With rev-vdW-DF2, we obtain for Sc$_{3}$Ru$_{2}$Tl in P4/mmm (remark: doubtful: it includes the strain energy of another functional's geometry) an energy of formation of -0.55 eV/atom.

Calculations on CuHg$_{2}$AlS$_{4}$ in I$\bar{4}$2m with LDA (remark: doubtful: it includes the strain energy of another functional's geometry) yield an energy of formation of -0.59 eV/atom.

With PBEsol, we obtain for V$_{4}$TiC$_{4}$ in I4/m an energy of formation of -0.68 eV/atom.

Calculations on Cs$_{2}$NaTa$_{3}$O$_{9}$ in P$\bar{3}$m1 with r2SCAN+D3(BJ)-ATM yield an energy of formation of -2.72 eV/atom.

Calculations on BaMgPF in P4/nmm with WC (remark: doubtful: it includes the strain energy of another functional's geometry) yield an energy of formation of -2.09 eV/atom.

Calculations on Sr$_{2}$As$_{2}$O$_{2}$S$_{3}$ in C2/m with PBEsol yield an energy of formation of -1.52 eV/atom.

With SevenNet-0 (machine-learned potential), we obtain for SnAuAgIn in P4$_{2}$/mmc (remark: doubtful: it relaxed to a cell whose proportions differ from the given one's by over 8%) an energy of formation of -0.02 eV/atom.

With r2SCAN+SOC, we obtain for Ta$_{2}$VC$_{3}$ in P4/mmm an energy of formation of -0.65 eV/atom.